Formula & Space group & System & Theory & Remark & Average Fermi velocity [10⁵ m/s] \\
\hline
FeRh & Pmma & - & DFT-PBEsol & not the ground state; doubtful & 2.391 \\
LaBi (lanthanum bismuthide) & P4/mmm, no. 123 & at 4.5 GPa & DFT-r2SCAN & doubtful & 3.830 \\
InBi & P-6m2 & +2% uniaxial strain along [0001] & rev-vdW-DF2 & - & 9.177 \\
Ag2NiAu & P4/mmm, no. 123 & - & HISS+SOC & - & 8.381 \\